Calculated properties

According to transition-state theory on RPBE//r2SCAN+rVV10, the reaction Si-H* + SiH3(NMe2) → Si-SiH3* + HNMe2 (ligand exchange on a hydrogen-ended surface) on Si(100)-(2×1):H (one H per dimer atom) (1.18 nm² supercell) (remark: not checked against measurements) has a log10 of the pseudo-first-order rate constant (s⁻¹) for reaction of a free site with the gas at 1 Torr and 100 °C of -17.3, a log10 of the pseudo-first-order rate constant (s⁻¹) for reaction of a free site with the gas at 1 Torr and 200 °C of -13.5, a log10 of the pseudo-first-order rate constant (s⁻¹) for reaction of a free site with the gas at 1 Torr and 300 °C of -11.0 and a log10 of the pseudo-first-order rate constant (s⁻¹) for reaction of a free site with the gas at 1 Torr and 400 °C of -9.3. According to transition-state theory on r2SCAN+rVV10, the reaction O-SiMe2Cl* + O3 → O-SiMeCl(OOOMe)* (oxidant's insertion; following O-H* + SiMe2Cl2 → O-SiMe2Cl* + HCl; the grafted Si is bonded to one O of the surface) on low-cristobalite SiO2(101) with 4.9 single silanol groups per square nanometre (1.63 nm² surface cell) (remark: not checked against measurements; one determinant describes ozone poorly) has a log10 of the gas-surface reaction rate in s⁻¹ per free site at a reactant gas pressure of 1 Torr and 100 °C of -8.7, a log10 of the gas-surface reaction rate in s⁻¹ per free site at a reactant gas pressure of 1 Torr and 200 °C of -6.6, a log10 of the gas-surface reaction rate in s⁻¹ per free site at a reactant gas pressure of 1 Torr and 300 °C of -5.2 and a log10 of the gas-surface reaction rate in s⁻¹ per free site at a reactant gas pressure of 1 Torr and 400 °C of -4.1. According to transition-state theory on rev-vdW-DF2//r2SCAN+rVV10, the reaction O-TaCl4* + H2O → O-TaCl3(OH)* + HCl (co-reactant's ligand exchange; following O-H* + TaCl5 → O-TaCl4* + HCl; the grafted Ta is bonded to one O of the surface; one surface proton has also moved) on a-Ta2O5 slab with a surface OH concentration of 4.7 per nm² (1.27 nm² supercell) (remark: r2SCAN+rVV10 missed its lab check on barriers; one patch of a glass that a learned potential made; the barrier may be largely the molecule's release from another site; the products lie above the transition state; the reference surface relaxed to a lower form) has a log10 of the pseudo-first-order rate constant (s⁻¹) for reaction of a free site with the gas at 1 Torr and 200 °C of 1.3, a log10 of the pseudo-first-order rate constant (s⁻¹) for reaction of a free site with the gas at 1 Torr and 300 °C of 1.4, a log10 of the pseudo-first-order rate constant (s⁻¹) for reaction of a free site with the gas at 1 Torr and 400 °C of 1.5, a log10 of the rate constant (s⁻¹) for reaction from the adsorbed state at 100 °C of 1.1, a log10 of the rate constant (s⁻¹) for reaction from the adsorbed state at 200 °C of 3.4 and a log10 of the rate constant (s⁻¹) for reaction from the adsorbed state at 300 °C of 4.9. At the transition-state theory on r2SCAN+rVV10 level, the etch step O3(g) → O (on 1 Se) + O2 (near the surface, with no covalent bond to it) (O3 breaking its O-O bond) on WSe2 monolayer (1.51 nm² surface cell) (remark: not checked against measurements; a spin crossing wasn't calculated) shows a log10 of the rate of passing over the activation barrier in s⁻¹ per available site, gas reactant at 1 Torr, 25 °C of -3.9, a log10 of the rate of passing over the activation barrier in s⁻¹ per available site, gas reactant at 1 Torr, 250 °C of -0.9, a log10 of the rate of passing over the activation barrier in s⁻¹ per available site, gas reactant at 1 Torr, 600 °C of 0.9, a log10 of the rate constant (s⁻¹) from the adsorbed state at 25 °C of 1.6, a log10 of the rate constant (s⁻¹) from the adsorbed state at 250 °C of 6.5 and a log10 of the rate constant (s⁻¹) from the adsorbed state at 600 °C of 9.1. At the transition-state theory on HSE06-D3(BJ)//r2SCAN+rVV10 level, the ligand transfer O* + MoF6 → O-MoF5* + F*, which hands F to a top Ti atom (originally bonded to 5 O) on bare rutile TiO2(110) (1.15 nm² cell) (remark: not checked against measurements; a barrierless path may exist; sensitive to the slab's thickness) shows a log10 of the rate of passing over the activation barrier in s⁻¹ per available site, gas reactant at 1 Torr, 250 °C of 4.3 and a log10 of the rate of passing over the activation barrier in s⁻¹ per available site, gas reactant at 1 Torr, 350 °C of 3.8. According to transition-state theory on RPBE//r2SCAN+rVV10, the ligand transfer Cl* + Htfac → tfac* + HCl (tfac = trifluoroacetylacetonate), which hands tfac to a top Hf atom (originally bonded to 4 O and 3 Cl) on chlorinated monoclinic HfO2(-111), with 9.2 Cl per nm² (1.31 nm² cell) (remark: r2SCAN+rVV10 missed its lab check on barriers; a higher saddle may lie on the way; a lower path may exist; includes the strain of a crowded layer) has a log10 of the rate of passing over the activation barrier in s⁻¹ per available site, gas reactant at 1 Torr, 150 °C of -24.0, a log10 of the rate of passing over the activation barrier in s⁻¹ per available site, gas reactant at 1 Torr, 250 °C of -19.4 and a log10 of the rate of passing over the activation barrier in s⁻¹ per available site, gas reactant at 1 Torr, 350 °C of -16.3. At the transition-state theory on ωB97M-V//r2SCAN+rVV10 level, the reaction H2O → OH* + H* (dissociative adsorption) on InAs(110) surface without adsorbates (1.57 nm² surface cell) (remark: r2SCAN+rVV10 missed its lab check on barriers) shows a log10 of the gas-surface reaction rate in s⁻¹ per free site at a reactant gas pressure of 1 Torr and 200 °C of -6.0, a log10 of the gas-surface reaction rate in s⁻¹ per free site at a reactant gas pressure of 1 Torr and 300 °C of -4.5, a log10 of the gas-surface reaction rate in s⁻¹ per free site at a reactant gas pressure of 1 Torr and 400 °C of -3.4, a log10 of the rate constant in s⁻¹ from the adsorbed state at 100 °C of -8.4, a log10 of the rate constant in s⁻¹ from the adsorbed state at 200 °C of -3.9 and a log10 of the rate constant in s⁻¹ from the adsorbed state at 300 °C of -1.0. At the transition-state theory on HSE06-D3(BJ)//r2SCAN+rVV10 level, the etch step (*N)Si(OH)3 + H2O(g) → *NH + Si(OH)4(g) (H2O breaking the last Si-N back bond; once the site has reacted with 2 H2O) on amorphous Si3N4 with 4.3 NH2 and 4.3 NH per nm² (at the Si that starts bonded to O at 1.63, O at 1.64, O at 1.64 and N at 1.71 Å, whose 1.71 Å bond breaks, 1.16 nm² cell) (remark: r2SCAN+rVV10 missed its lab check on barriers; its edge-sharing tetrahedra may be unusually reactive; one patch of a glass that a learned potential made; one site of one small amorphous model; the surface is metastable, as it has a lower form) shows a log₁₀[r(1 Torr, 25 °C)/s⁻¹] for reaction from the gas phase (r per free site) of -15.9, a log₁₀[r(1 Torr, 250 °C)/s⁻¹] for reaction from the gas phase (r per free site) of -8.2, a log₁₀[r(1 Torr, 600 °C)/s⁻¹] for reaction from the gas phase (r per free site) of -4.0, a log10 of the rate constant in s⁻¹ for reaction from the adsorbed state at 25 °C of -14.3, a log10 of the rate constant in s⁻¹ for reaction from the adsorbed state at 250 °C of -2.8 and a log10 of the rate constant in s⁻¹ for reaction from the adsorbed state at 600 °C of 3.4. According to transition-state theory on RPBE//r2SCAN+rVV10, the etch step CF4(g) → CF3 (on 1 P) + F (on 1 In) (CF4 breaking its C-F bond) on (110)-oriented InP with a clean surface (1.47 nm² surface cell) (remark: not checked against measurements) has a log10 of the rate of passing over the activation barrier in s⁻¹ per available site, gas reactant at 1 Torr, 25 °C of -40.5, a log10 of the rate of passing over the activation barrier in s⁻¹ per available site, gas reactant at 1 Torr, 250 °C of -21.8 and a log10 of the rate of passing over the activation barrier in s⁻¹ per available site, gas reactant at 1 Torr, 600 °C of -11.7. According to transition-state theory on HSE06-D3(BJ)//r2SCAN+rVV10, the ligand transfer F* + SiBr4 → Br* + SiFBr3, which hands Br to a top Zn atom (originally bonded to 5 F) on (110) surface of ZnF2 (1.65 nm² surface cell) (remark: r2SCAN+rVV10 missed its lab check on barriers) has a log10 of the rate of passing over the activation barrier in s⁻¹ per available site, gas reactant at 1 Torr, 150 °C of 2.2, a log10 of the rate of passing over the activation barrier in s⁻¹ per available site, gas reactant at 1 Torr, 250 °C of 1.9, a log10 of the rate of passing over the activation barrier in s⁻¹ per available site, gas reactant at 1 Torr, 350 °C of 1.7, a log10 of the rate constant (s⁻¹) from the adsorbed state at 150 °C of 4.2, a log10 of the rate constant (s⁻¹) from the adsorbed state at 250 °C of 5.7 and a log10 of the rate constant (s⁻¹) from the adsorbed state at 350 °C of 6.8. According to transition-state theory on RPBE//r2SCAN+rVV10, the reaction Co(CO)3(NO) → Co(CO)2(NO)* + CO (neutral ligand's displacement) on hydroxylated α-Al2O3(0001) surface (15.3 bridging OH nm⁻²) (1.37 nm² surface cell) (remark: not checked against measurements) has a log10 of the gas-surface reaction rate in s⁻¹ per free site at a reactant gas pressure of 1 Torr and 100 °C of -24.4, a log10 of the gas-surface reaction rate in s⁻¹ per free site at a reactant gas pressure of 1 Torr and 200 °C of -18.9, a log10 of the gas-surface reaction rate in s⁻¹ per free site at a reactant gas pressure of 1 Torr and 300 °C of -15.2 and a log10 of the gas-surface reaction rate in s⁻¹ per free site at a reactant gas pressure of 1 Torr and 400 °C of -12.7. According to transition-state theory on rev-vdW-DF2//r2SCAN+rVV10, the reaction N-AlMe(OiPr)* + N2H4 → N-Al(OiPr)(NHNH2)* + CH4 (co-reactant's ligand exchange; following N-H* + AlMe2(OiPr) → N-AlMe(OiPr)* + CH4; the grafted Al is bonded to one N and one NH2 of the surface) on AlN(10-10) with full NH2 coverage of the surface Al sites and full H coverage of the surface N sites (one per site) (0.93 nm² surface cell) (remark: r2SCAN+rVV10 missed its lab check on barriers; a higher saddle may lie on the way; a lower path may exist) has a log10 of the gas-surface reaction rate in s⁻¹ per free site at a reactant gas pressure of 1 Torr and 100 °C of -12.0, a log10 of the gas-surface reaction rate in s⁻¹ per free site at a reactant gas pressure of 1 Torr and 200 °C of -9.0, a log10 of the gas-surface reaction rate in s⁻¹ per free site at a reactant gas pressure of 1 Torr and 300 °C of -7.1, a log10 of the gas-surface reaction rate in s⁻¹ per free site at a reactant gas pressure of 1 Torr and 400 °C of -5.6, a log10 of the rate constant in s⁻¹ from the adsorbed state at 100 °C of -7.4 and a log10 of the rate constant in s⁻¹ from the adsorbed state at 200 °C of -3.1. At the transition-state theory on RPBE//r2SCAN+rVV10 level, the etch step (*Ge)2GeF2 + H2O(g) → (*Ge)GeF2(OH) + *GeH (H2O breaking the Ge-Ge back bond; once the site has reacted with 1 F2) on F-covered Ge(111) with one adatom bound to each topmost Ge (1.25 nm² surface cell) (remark: r2SCAN+rVV10 missed its lab check on barriers; an adsorbed atom starts beneath the surface) shows a log₁₀[r(1 Torr, 25 °C)/s⁻¹] for reaction from the gas phase (r per free site) of -14.9, a log₁₀[r(1 Torr, 250 °C)/s⁻¹] for reaction from the gas phase (r per free site) of -7.5 and a log₁₀[r(1 Torr, 600 °C)/s⁻¹] for reaction from the gas phase (r per free site) of -3.5. According to transition-state theory on ωB97M-V//r2SCAN+rVV10, the ligand transfer F* + PCl3 → Cl* + PFCl2, which hands Cl to a top Ga atom (originally bonded to 3 F and 2 O) on fluorinated β-Ga2O3(010), with 11.6 F per nm² (1.37 nm² cell) (remark: r2SCAN+rVV10 missed its lab check on barriers; the surface is metastable, as it has a lower form) has a log10 of the rate of passing over the activation barrier in s⁻¹ per available site, gas reactant at 1 Torr, 150 °C of 1.3, a log10 of the rate of passing over the activation barrier in s⁻¹ per available site, gas reactant at 1 Torr, 250 °C of 1.2, a log10 of the rate of passing over the activation barrier in s⁻¹ per available site, gas reactant at 1 Torr, 350 °C of 1.2, a log10 of the rate constant (s⁻¹) from the adsorbed state at 150 °C of 4.0, a log10 of the rate constant (s⁻¹) from the adsorbed state at 250 °C of 5.7 and a log10 of the rate constant (s⁻¹) from the adsorbed state at 350 °C of 6.8. According to transition-state theory on RPBE//r2SCAN+rVV10, the ligand transfer F* + SiFCl3 → Cl* + SiF2Cl2, which hands Cl to a top Zr atom (originally bonded to 6 F) on β-ZrF4(100) (1.54 nm² cell) (remark: r2SCAN+rVV10 missed its lab check on barriers) has a log10 of the rate of passing over the activation barrier in s⁻¹ per available site, gas reactant at 1 Torr, 150 °C of -21.6, a log10 of the rate of passing over the activation barrier in s⁻¹ per available site, gas reactant at 1 Torr, 250 °C of -17.5 and a log10 of the rate of passing over the activation barrier in s⁻¹ per available site, gas reactant at 1 Torr, 350 °C of -14.7. At the transition-state theory on r2SCAN+rVV10 level, the reaction H2(g) + CH3* → H* + CH4(g) (exchange with a surface group; the molecule's H atom bonds to the surface group's C atom, and the rest of the molecule stays on the surface) at a surface Ga atom on otherwise bare GaAs(001)-c(4×4)α surface (adjacent As capped with H, central dimer of the block, 1.28 nm² supercell) (remark: not checked against measurements) shows a log10 of the gas-surface reaction rate in s⁻¹ per free site at a reactant gas pressure of 1 Torr and 400 °C of -8.6.